Computed values

At the DD-r²SCAN level, Ga_P in zincblende gallium phosphide (M_tot = 1 μ_B at q = -1, M_tot = 0 μ_B at q = -2) shows a generalized coordinate change ΔQ, charge states -1/-2 of 2.10 amu^½ Å and a largest atom displacement on changing charge state, -1/-2 of 0.10 angstrom.
At the HSE06 on r²SCAN geometries level, an O atom (bonded to 1 In, 1 Ga and 2 Zn at 1.86 to 2.43 Å) in amorphous InGaZnO_x (In/Ga/Zn molar ratio 2/1/2) (no defects, quench #7) (remark: such values missed their lab check; a learned potential made the glass; the sign means little, as η is near 1) shows a ¹⁷O QCC (C_Q) of -3.30 MHz.
According to rev-vdW-DF2, MoO2(acac)2 adsorbed on Mo(110) precovered with 5.7 CH3 per nm² (1.75 nm² cell, acac: acetylacetonate) has a longest carbon-oxygen bond length in the adsorbate of 1.44 angstrom.
According to DD-RSH-CAM, Li_Zn in ordered Mg₀.₁₂₅Zn₀.₈₇₅Se [F4̄3m] (ordered compound, not a random alloy, Wyckoff site 4b, 4 × Se at d_avg = 2.47 Å) (remark: this method missed its lab check) has a transition level (1+/1-) above Ev of 0.39 eV and a transition level (1+/1-) below Ec of 2.81 eV.
At the HSE level, the (Ca_Al + Hᵢ) complex in w-aluminum nitride (charge -1, spin 1/2, about Cs symmetry, nucleus: N with 4 Al at 1.90 to 1.94 Å, 2.29 Å from the atom with the most spin) (remark: this charge is never the stable one) shows a p-projected spin magnetization within the atom's PAW sphere of 0.041 electrons.
At the r²SCAN+rVV10 level, a (001)-oriented surface of tin monoxide (SnO) [P4/nmm] (litharge structure, 19.1 Å slab, relaxed in the 1×1 cell, cut between atomic planes 2.48 Å apart, with Sn outermost on both sides, for the Sn atom 2.31 Å below the outermost atom) shows an outward displacement from the ideal bulk position of 0.00 angstrom, a lateral atomic relaxation from the bulk-truncated position of 0.00 angstrom, a partial charge from Bader analysis of 1.32 e and a shortest Sn-O interatomic distance of 2.222 angstrom.
According to r²SCAN on r²SCAN+rVV10 geometries, a Si atom (in Cl3Si; bonded to 3 Cl, and to O of the surface) of the adsorbed product of the step Si2Cl6 → SiCl3* + SiCl3* (SiCl3 = trichlorosilyl) on pristine MgO(100) (adsorption density 0.71 nm⁻²) (remark: the product may have lower forms) has a ground-state q_Bader(Si) of 2.97 e, an atoms-in-molecules (AIM) charge on Si with the core vacancy present and its charge counted of 2.56 e and an adsorbate's uptake of Bader electrons in response to core ionisation (overstates the charge transfer) of 0.30.
According to r²SCAN, an O atom (bonded to 2 In and 1 Ga; 3.95 Å from the defect) at an O vacancy with one H 2.2 Å away (charge -1; as H on metal; the missing O was bonded to 4 In; the metals nearest to the vacant site are In at 1.8 Å, In at 2.0 Å, In at 2.4 Å, In at 2.6 Å and In at 3.7 Å) in amorphous InGaZnO_x (In/Ga/Zn molar ratio 3/1/1) (remark: not checked against measurements; a learned potential made the glass; it may ionize in a larger cell; metals trap two of the electrons, and in HSE06 such forms are almost never as stable as charge +1; without the cell's charged background, about 0.2 eV higher per unit of positive charge; with the core hole its sign may differ) has a ΔEB(O 1s, initial state) with respect to the pristine-film O average of -0.32 eV and an O 1s binding energy shift in the initial-state approximation, relative to the same atom without the defect of -0.11 eV.
According to binary-encounter-Bethe (BEB) theory on G0W0 levels//ωB97X-D3(BJ), gaseous BMe(OH)2 (name: dihydroxy(methyl)borane) (remark: this method missed its lab check) has a peak value of the total electron ionisation cross-section Q_ion of 8.65 Å².
At the RPBE//rev-vdW-DF2 level, the reaction CHC(O)CCHCO* → CHCC(CH)O* + CO* on Ir(100) shows an activation energy (Ea) relative to the adsorbed reactant state of 0.23 eV.
At the harmonic transition-state theory on optB88-vdW//rev-vdW-DF2 level, the reaction Hf(CpH)(NH2)Cl2* → Hf(CpH)(NH2)Cl* + Cl* on Hf/N-terminated HfN(100) (remark: the same calculation in rev-vdW-DF2 missed its lab check on barriers) shows a log10 of the rate constant of the forward reaction in s⁻¹ at 200 °C of 10.1, a log10 of the rate constant of the forward reaction in s⁻¹ at 300 °C of 10.6, a log10 of the rate constant of the forward reaction in s⁻¹ at 400 °C of 10.9 and a log10 of the reverse reaction rate per site in s⁻¹ at unit coverages and 300 °C of 9.5.
According to r²SCAN, Ir_Ge in rutile germania (M_tot = 1 μ_B at q = 0, M_tot = 0 μ_B at q = -1) (remark: such barriers missed their lab check, and real ones can be far lower) has a classical barrier for electron capture at charge state 0 (configuration-coordinate diagram) of 0.03 eV, a Marcus barrier for electron capture in charge state 0 of 0.03 eV, a ΔEb for hole capture, q = -1 (classical, from potential energy curves along the configuration coordinate) of 0.75 eV and a ΔEb for h⁺ capture (Marcus), initial charge state -1 of 0.73 eV.
At the PBEsol on r²SCAN+rVV10 geometries level, a polar o-phase (Pca21) Hf₀.₅Zr₀.₅O₂ (001) layer between two grounded Si-terminated CoSi₂ (001) contacts (8 cation planes thick, ordered alloy, fluorite-type CoSi2 strained to fit the film, abrupt single-domain model, polarization counted from cubic fluorite, with 1/2 O removed for each outermost cation at its top interface) (remark: not checked against measurements; the electrode is strained by up to 5.1%) shows a ΔΦBn (mean of top and bottom interfaces, up minus down polarization) of -0.25 eV and an up-polarity energy with respect to down polarity of 0.17 J/m².
At the LAK on r²SCAN geometries level, ZnTe:Br (F-43m, N_Br = 2.8×10²⁰ cm⁻³, 1.56% of Te sites) (ordered doping with neutral centers, lattice parameters constrained to undoped r2SCAN+rVV10 values, excluding spin-orbit coupling) (remark: not checked against measurements) shows a VBM shift upon doping, with host-core alignment of -0.029 eV, a Bloch spectral weight of the VB edge of 97 %, a bromine character of the valence band edge of 0.2 %, a shift of the conduction band minimum on doping, referenced to the host atomic cores of -0.175 eV, a remaining spectral weight at the bottom of the conduction band of 62 % and a projection of the CBM state onto Br of 3.4 %.
At the HSE level, Tc on Hf's site in baddeleyite-type HfO2 (charge 0, spin 3/2, about C1 symmetry, nucleus: Tc with 6 O at 1.93 to 2.16 Å, part of the defect and with the most spin) (remark: transition-metal guests' couplings missed their lab check; the orbital term is left out, and may be large) shows an a_iso for technetium-99 of -344 MHz and a technetium-99 anisotropic hyperfine coupling b (A∥ = a + 2b) of 8.02 MHz.
According to transition-state theory on r²SCAN+rVV10, the reaction Nb-O + CH3OH → Nb-OCH3 + H-O of one molecule with one Nb-O bond in amorphous Nb2O5 (at one 2.05 Å bond picked as typical, with the attacked Nb bonded to 7 O, and the leaving O to 2 Nb at an angle of 110° to the bond) (remark: not checked against measurements; a learned potential made the glass; other bonds change too; the search is unsure in glasses with a metal; the attacked bond doesn't fully break; no tunnelling or back reaction) has a lg r at 400 °C (reaction frequency r per bond in s⁻¹, gas uptake equilibrated at 1 bar) of -2.8 and a lg r at 900 °C (reaction frequency r per bond in s⁻¹, gas uptake equilibrated at 1 bar) of -0.2.
At the HSE06-D3(BJ)//r²SCAN+rVV10 level, the reaction O-H* + Si3H8 → O-SiH2(SiH3)* + SiH4 (first ligand exchange) on hydroxylated Al₂O₃(0001) of the α phase, with 15.3 bridging OH groups per nm² (simulation box cross-sectional area: 1.37 nm2) (remark: not checked against measurements) shows a ΔE_ads of the pre-reaction complex (negative when bound) of -0.71 eV, an energy of reaction ΔEr (reactants and products both separated) of 0.44 eV, a reaction energy ΔE at the best site sampled, with reactants and products at infinite separation of -1.22 eV, a reaction energy from isolated reactants to adsorbed products (before desorption) of 0.05 eV and an energy change on desorption of the product molecule (adsorbed → gas) of 0.39 eV.
According to rev-vdW-DF2 on r²SCAN+rVV10 geometries, the reaction Ti-O + H2S → Ti-SH + H-O of one molecule with one Ti-O bond in TiO₂ glass (attack on Ti bonded to 6 O, cleaving one typical 2.17 Å bond to O that links 3 Ti, at 102° and 112° to that bond) (remark: the same calculation in r2SCAN+rVV10 missed its lab check on reaction energies; a learned potential made the glass; other bonds change too; the search is unsure in glasses with a metal; the attacked bond doesn't fully break; includes a lasting rearrangement of the glass) has a reaction energy ΔE referenced to the isolated molecule and the bare glass, negative if favorable of 2.25 eV.
According to HSE06+D3(BJ), an O vacancy near the interface of amorphous Al₂O₃ on one-layer MoS₂ (site in the amorphous Al₂O₃ film, 6.2 Å off interface 1, CN = 3 (Al)) (remark: one site in one model) has a total spin magnetisation in charge state +1 of 1 Bohr magnetons, a d_min(Al–Al) across the vacancy, q = +1 of 3.08 angstrom and a largest atomic Hirshfeld spin population, on Al, charge state +1 of 0.34 Bohr magnetons.
According to HISS + one-dimensional multiphonon theory with HSE06 coupling, Cu on Al's site in rhombohedral LaAlO3 [R-3c] (net spin 0 μB at charge +2 and 1 μB at charge +1) (remark: the spin is unsure; a lower electronic state was found; such values missed their lab check badly, and real capture can be far faster) has a direct multiphonon hole capture cross-section at 300 K, charge state +1 of 1.2e-18 cm².
According to r²SCAN on HSE06 geometries, Au_Hf in ordered Hf₀.₅Zr₀.₅O₂ [Pc] (polar orthorhombic phase, Hf and Zr in alternate (001) planes, charge -2, spin 1/2, about C1 symmetry, nucleus: O with 2 Zr at 2.13 to 2.19 Å, 1 Hf at 2.20 Å and 1 Au at 2.22 Å, 2.22 Å from the atom with the most spin) (remark: in a test radical the isotropic part was over 25% off the all-electron value) has an isotropic ¹⁷O HFCC of -65.3 MHz and an electron–nuclear dipolar coupling constant T for ¹⁷O (A∥ = A_iso + 2T) of -15.0 MHz.
At the ωB97M-V/SMD//B3LYP-D4 level, the first intermediate of the wet-etch step in which aqueous HF₂⁻ breaks the Si-Si bond of SiH₂(SiH₃)-SiH₃ (cluster model of silicon) (2 further explicit waters, etchant at 1 mol/L, associative path; at this point: adduct) shows a Si-Si Wiberg bond order (bond to the leaving group) of 0.98, a central Si atomic charge (IAO) of 0.40 e, an IAO charge on the leaving Si of 0.35 e and a Wiberg bond order (WBO) of the new silicon–fluorine bond of 0.24.
According to r²SCAN ΔSCF on r²SCAN+rVV10 geometries, a C atom (in C5H4; bonded to 2 C, and to 2 W of the surface) of the adsorbed product of the step C5H5* → C5H4* + H* (earlier: Cp is adsorbed alone) on adsorbate-free W (110) facet (adsorption density 0.88 nm⁻²) (remark: its lab check passed, but had no case like this; the product may have lower forms) has a C 1s core-level binding energy (CLBE, Fermi-level reference, aligned to one measured peak) of 284.03 eV.
At the RPBE on r²SCAN+rVV10 geometries level, the Mo/o-Hf₀.₅Zr₀.₅O₂/Mo stack in short circuit ((001)-oriented Pca2_1 film, (110)-oriented metal) (8 cation monolayers, chemically ordered alloy, epitaxially strained bcc Mo, ideal abrupt monodomain, nonpolar reference cubic fluorite, Ta substituted for the electrode metal in the plane next to the film at the top interface, P pointing into the top interface) (remark: not checked against measurements) shows a shift of the electron Schottky barrier at the upper interface relative to the unmodified interface of -0.26 eV.